We ran PBEsol+DMFT on the Mn-Ru-Al compound MnRu2Al3 (P4/mmm) (in the unit cell of MnFe2Al3) and found that its largest lasting moment of a d shell in the paramagnet is 2.039 μB and its largest instantaneous moment of a d shell is 2.604 μB.
When Ca2La2CuAgO8 (Amm2) is calculated with PBEsol+DMFT, the largest lasting moment of a d shell in the paramagnet is 0.000 μB and the largest instantaneous moment of a d shell is 0.417 μB.
When Ca2CrSbO6 (C2/m) is calculated with PBEsol+DMFT, the largest lasting moment of a d shell in the paramagnet is 2.927 μB and the largest instantaneous moment of a d shell is 3.064 μB.
When the Cr-Fe-Ga compound Cr2FeGa (F-43m) is calculated with PBEsol+DMFT, the largest lasting moment of a d shell in the paramagnet is 0.683 μB, the largest instantaneous moment of a d shell is 2.117 μB and the mass enhancement of the quasiparticles is 1.619.
When MnNi6In (P4/mmm) is calculated with PBEsol+DMFT, the largest lasting moment of a d shell in the paramagnet is 3.407 μB and the largest instantaneous moment of a d shell is 3.601 μB.
When the V-Mn-Fe compound VMnFe4 (F-43m) is calculated with PBEsol+DMFT, the largest lasting moment of a d shell in the paramagnet is 3.584 μB and the largest instantaneous moment of a d shell is 3.743 μB.
When the zirconium cobalt silicide ZrCoSi (Pnma) is calculated with PBEsol+DMFT, the largest lasting moment of a d shell in the paramagnet is 0.165 μB, the largest instantaneous moment of a d shell is 1.415 μB and the mass enhancement of the quasiparticles is 1.214.
We ran PBEsol+DMFT on the hafnium cobalt boride Hf2Co6B (Fm-3m) and found that its largest lasting moment of a d shell in the paramagnet is 0.238 μB, its largest instantaneous moment of a d shell is 1.416 μB and its mass enhancement of the quasiparticles is 1.524.
When CuMnO2 (P-1) is calculated with PBEsol+DMFT, the largest lasting moment of a d shell in the paramagnet is 3.896 μB and the largest instantaneous moment of a d shell is 3.973 μB.
When Mn2Ga3 (P-3m1) (-2.4% biaxial strain in the (0001) plane) is calculated with PBEsol+DMFT, the largest lasting moment of a d shell in the paramagnet is 1.658 μB, the largest instantaneous moment of a d shell is 2.477 μB and the mass enhancement of the quasiparticles is 3.578.
We ran PBEsol+DMFT on the Co-Al compound CoAl2 (I4/mmm) and found that its largest lasting moment of a d shell in the paramagnet is 0.253 μB, its largest instantaneous moment of a d shell is 1.331 μB and its mass enhancement of the quasiparticles is 1.466.
When the Ir-Mn compound Ir4Mn (C2/m) (under 8 GPa) is calculated with PBEsol+DMFT, the largest lasting moment of a d shell in the paramagnet is 1.960 μB, the largest instantaneous moment of a d shell is 2.721 μB and the mass enhancement of the quasiparticles is 2.450.
When the Ti-Fe-Al compound Ti3FeAl4 (P4/mmm) (in the unit cell of Mn3FeAl4) is calculated with PBEsol+DMFT, the largest lasting moment of a d shell in the paramagnet is 0.229 μB, the largest instantaneous moment of a d shell is 1.668 μB and the mass enhancement of the quasiparticles is 1.244.
When the Mn-Ir compound Mn3Ir (P6_3/mmc) (under 2 GPa) is calculated with PBEsol+DMFT, the largest lasting moment of a d shell in the paramagnet is 0.361 μB, the largest instantaneous moment of a d shell is 2.076 μB and the mass enhancement of the quasiparticles is 1.457.
When MnS2 (Fd-3m) (on the lattice of TiS2) is calculated with PBEsol+DMFT, the largest lasting moment of a d shell in the paramagnet is 3.054 μB and the largest instantaneous moment of a d shell is 3.301 μB.
When the strontium ruthenium sulfide SrRu2S6 (P-31m) is calculated with PBEsol+DMFT, the largest lasting moment of a d shell in the paramagnet is 0.000 μB and the largest instantaneous moment of a d shell is 1.330 μB.
We ran PBEsol+DMFT on the barium lead manganese oxide BaPbMnO4 (I4mm) and found that its largest lasting moment of a d shell in the paramagnet is 2.928 μB and its largest instantaneous moment of a d shell is 3.129 μB.
We ran PBEsol+DMFT on the Ir-Co-Ni compound IrCo6Ni5 (Cmmm) and found that its largest lasting moment of a d shell in the paramagnet is 1.054 μB, its largest instantaneous moment of a d shell is 1.695 μB and its mass enhancement of the quasiparticles is 2.543.
When the Y-Fe-Al compound Y2Fe3Al (R-3m) is calculated with PBEsol+DMFT, the largest lasting moment of a d shell in the paramagnet is 1.527 μB, the largest instantaneous moment of a d shell is 2.258 μB and the mass enhancement of the quasiparticles is 3.650.
When the copper iron aluminum oxide Cu2FeAlO4 (P-3m1) is calculated with PBEsol+DMFT, the largest lasting moment of a d shell in the paramagnet is 4.668 μB and the largest instantaneous moment of a d shell is 4.699 μB.
When Ba2VO3H (Immm) (at 3 GPa) is calculated with PBEsol+DMFT, the largest lasting moment of a d shell in the paramagnet is 1.964 μB and the largest instantaneous moment of a d shell is 2.214 μB.
When the rubidium cobalt selenide RbCo2Se2 (I4/mmm) is calculated with PBEsol+DMFT, the largest lasting moment of a d shell in the paramagnet is 0.650 μB, the largest instantaneous moment of a d shell is 1.584 μB and the mass enhancement of the quasiparticles is 1.885.
We ran PBEsol+DMFT on the Ag-Cu-Co-Sn compound AgCu4CoSn2 (Pmm2) (ε_biax = -1% in the (010) plane) and found that its largest lasting moment of a d shell in the paramagnet is 0.927 μB, its largest instantaneous moment of a d shell is 1.561 μB and its mass enhancement of the quasiparticles is 2.069.
When the sodium cobalt tin selenide Na2CoSnSe4 (I-4) is calculated with PBEsol+DMFT, the largest lasting moment of a d shell in the paramagnet is 2.730 μB and the largest instantaneous moment of a d shell is 2.793 μB.
When TaNi2Al5 (I4/mmm) is calculated with PBEsol+DMFT, the largest lasting moment of a d shell in the paramagnet is 0.021 μB, the largest instantaneous moment of a d shell is 0.914 μB and the mass enhancement of the quasiparticles is 1.051.
When CaTiS3 (Pm-3m) is calculated with PBEsol+DMFT, the largest lasting moment of a d shell in the paramagnet is 0.047 μB, the largest instantaneous moment of a d shell is 1.464 μB and the mass enhancement of the quasiparticles is 1.049.
We ran PBEsol+DMFT on D019 Ni3In and found that its largest lasting moment of a d shell in the paramagnet is 0.182 μB, its largest instantaneous moment of a d shell is 1.003 μB and its mass enhancement of the quasiparticles is 1.871.
We ran PBEsol+DMFT on the thallium iron selenide TlFeSe2 (C2/m) (-2% strain applied along the [010] axis) (remark: not the ground state) and found that its largest lasting moment of a d shell in the paramagnet is 0.973 μB, its largest instantaneous moment of a d shell is 2.055 μB and its mass enhancement of the quasiparticles is 1.989.
When the ruthenium silicide Ru3Si (Fm-3m) is calculated with PBEsol+DMFT, the largest lasting moment of a d shell in the paramagnet is 0.727 μB, the largest instantaneous moment of a d shell is 1.684 μB and the mass enhancement of the quasiparticles is 1.562.
When the indium manganese vanadium hydride InMnVH6 (P312) is calculated with PBEsol+DMFT, the largest lasting moment of a d shell in the paramagnet is 0.998 μB and the largest instantaneous moment of a d shell is 1.930 μB.
We ran PBEsol+DMFT on the barium magnesium nickel phosphide BaMgNi5P2 (P4/mmm) and found that its largest lasting moment of a d shell in the paramagnet is 0.105 μB, its largest instantaneous moment of a d shell is 0.973 μB and its mass enhancement of the quasiparticles is 1.373.
We ran PBEsol+DMFT on V3GeN2 (P6_3/mmc) (in the unit cell of Ti3GeN2) and found that its largest lasting moment of a d shell in the paramagnet is 0.809 μB, its largest instantaneous moment of a d shell is 1.960 μB and its mass enhancement of the quasiparticles is 1.761.